r²SCAN+SOC run on V₁₃W₃ (Amm2), substitutional titanium on the tungsten site (next to 12 V and 2 W), substituted fraction x = 1/6 finished: density of states within about 0.4 eV of the Fermi level = 1.401 states/eV per atom
r2SCAN run on SiSn (P2/m), neutral Si-on-Sn antisite (next to 4 Sn), 24-atom cell finished: density of states within about 0.4 eV of the Fermi level = 0.090 states/eV per atom
r²SCAN+rVV10 run on Cu₂ZnGaTe₄ (I4̄2m), substitutional indium on the zinc site, substituted fraction x = 1/4 finished: density of states within about 0.4 eV of the Fermi level = 0.375 states/eV per atom
r²SCAN+SOC run on Zr₆PtPd (Pm3̄) finished: density of states within about 0.4 eV of the Fermi level = 1.057 states/eV per atom
AM05 run on V₃Se (Pm3̄n) finished: density of states within about 0.4 eV of the Fermi level = 0.600 states/eV per atom
WC run on Ba₂TiTaO₆ (Fm3̄m), substitutional molybdenum on the tantalum site, substituted fraction x = 1/4 finished: density of states within about 0.4 eV of the Fermi level = 0.180 states/eV per atom, largest spin moment on one atom = 1.613 μB
LDA run on Co₅Ni₃Ag₂ (P3m1) finished: density of states within about 0.4 eV of the Fermi level = 1.059 states/eV per atom, spin polarisation near the Fermi level = -66.29 %, largest spin moment on one atom = 1.786 μB
HSE06 run on C40 tantalum disilicide finished: density of states within about 0.4 eV of the Fermi level = 0.259 states/eV per atom
PBEsol run on AgCu₈Sn₃ (C2), neutral antisite silver on the tin sublattice (next to 12 Cu), 48 atoms/cell finished: density of states within about 0.4 eV of the Fermi level = 0.273 states/eV per atom
TM run on In₂AlSb₃ (Pmmn), neutral native aluminum interstitial, 24 atoms/cell finished: density of states within about 0.4 eV of the Fermi level = 0.377 states/eV per atom
AM05 run on HfFe₄Al (F4̄3m), substitutional tungsten on the hafnium site, substituted fraction x = 1/4 finished: density of states within about 0.4 eV of the Fermi level = 0.840 states/eV per atom, spin polarisation near the Fermi level = 1.45 %, net spin moment of the cell = 25.58 μB, largest spin moment on one atom = 1.782 μB
AM05 run on Fe₅Co₃ (R3̄m) finished: density of states within about 0.4 eV of the Fermi level = 0.685 states/eV per atom, spin polarisation near the Fermi level = -43.85 %, largest spin moment on one atom = 2.715 μB
r²SCAN+SOC run on lanthanum titanium trioxide (P1̄), neutral lanthanum vacancy defect, 30 atoms/cell (remark: doubtful: the average over energy may be far from the value at the Fermi level itself, and can even change the other way) finished: density of states within about 0.4 eV of the Fermi level = 0.158 states/eV per atom
HSE06 run on TaVMo₆ (P4/mmm), neutral antisite vanadium on the molybdenum sublattice (site 1 of 3), 32 atoms/cell finished: density of states within about 0.4 eV of the Fermi level = 0.423 states/eV per atom
PBEsol run on Ga₂Al₄N₅P (P3m1) finished: density of states within about 0.4 eV of the Fermi level = 0.088 states/eV per atom
r2SCAN run on VCrFe₂ (F4̄3m), substitutional ruthenium on the iron site (next to 4 Cr and 4 Fe), x_Ru = 12.5% (remark: doubtful) finished: density of states within about 0.4 eV of the Fermi level = 0.933 states/eV per atom, spin polarisation near the Fermi level = 13.31 %, net spin moment of the cell = 16.36 μB, largest spin moment on one atom = 2.535 μB
HSE06 run on Mg₅PdAl (P4/mmm) finished: density of states within about 0.4 eV of the Fermi level = 0.300 states/eV per atom
r2SCAN run on CrFe₄Ir₄ (I4/mmm) (remark: doubtful) finished: density of states within about 0.4 eV of the Fermi level = 0.811 states/eV per atom, spin polarisation near the Fermi level = -13.34 %, shear modulus (Hill average) = 91.77 GPa, Young's modulus (Hill average) = 242.0 GPa, elastic constant C11 = 330.3 GPa, elastic constant C12 = 185.8 GPa
LDA run on La₆YS₈ (I4/mmm) finished: density of states within about 0.4 eV of the Fermi level = 0.411 states/eV per atom
HSE06 run on Pd₂In (Pnma) finished: density of states within about 0.4 eV of the Fermi level = 0.331 states/eV per atom
SOGGA run on WV₃SeTe₇ (R3m) finished: density of states within about 0.4 eV of the Fermi level = 0.490 states/eV per atom, spin polarisation near the Fermi level = -15.07 %, largest spin moment on one atom = 0.900 μB
PBEsol run on TiNb₃C₂N₂ (R3m), neutral titanium vacancy defect, 32 atoms/cell finished: density of states within about 0.4 eV of the Fermi level = 0.336 states/eV per atom
r2SCAN run on BaPd5Au7 (C2), neutral Au vacancy (next to 7 Au, 1 Ba and 6 Pd), 26-atom cell finished: density of states within about 0.4 eV of the Fermi level = 0.488 states/eV per atom
r2SCAN run on Pd₂Ni (I4/mmm) finished: density of states within about 0.4 eV of the Fermi level = 0.972 states/eV per atom, spin polarisation near the Fermi level = -66.58 %, largest spin moment on one atom = 1.089 μB
r2SCAN run on NiAs-type titanium monosulfide, substitutional antimony on the titanium site, substituted fraction x = 1/18 finished: density of states within about 0.4 eV of the Fermi level = 0.620 states/eV per atom
r2SCAN run on Hf₂TaNb₃N₆ (P3m1) finished: density of states within about 0.4 eV of the Fermi level = 0.250 states/eV per atom
r²SCAN+D4 run on AuBiOS (Cmme) finished: density of states within about 0.4 eV of the Fermi level = 0.044 states/eV per atom
HISS run on MoFeGa (P-62m) finished: density of states within about 0.4 eV of the Fermi level = 0.341 states/eV per atom
WC run on B20 PdAl, substitutional tungsten on the palladium site, substituted fraction x = 1/16 finished: density of states within about 0.4 eV of the Fermi level = 0.344 states/eV per atom
PBEsol run on Ti₃Al₂ (R3̄m), neutral carbon in an interstitial position, 35 atoms/cell finished: density of states within about 0.4 eV of the Fermi level = 0.905 states/eV per atom, spin polarisation near the Fermi level = -0.41 %, net spin moment of the cell = 5.492 μB, largest spin moment on one atom = 0.522 μB
PBEsol run on Hf₂Ti₃Si₄ (P2₁/c), substitutional zirconium on the hafnium site, substituted fraction x = 1/8 finished: density of states within about 0.4 eV of the Fermi level = 0.591 states/eV per atom
r2SCAN run on CoPd₂Ni₂ (I4/mmm), neutral antisite nickel on the cobalt sublattice, 25 atoms/cell finished: density of states within about 0.4 eV of the Fermi level = 1.016 states/eV per atom, spin polarisation near the Fermi level = -70.55 %, net spin moment of the cell = 20.29 μB, largest spin moment on one atom = 2.185 μB